Simulation summary

## MoVS3Se (Pm), sheet, 1 layer
r2SCAN+D3(BJ)-ATM results
remark: doubtful
work function: 6.05 eV

## ScPtNiGa (P-6m2), (11-20) surface, 6.2 Å film
HSE06 results
work function: 4.14 eV

## AuScBa (100) (P4/nmm, #129), t_film = 7.2 Å
BEEF-vdW results
work function: 2.81 eV

## ZnCo2Sc2 (100) (Immm, #71), t_film = 11.8 Å
r²SCAN results
work function: 3.81 eV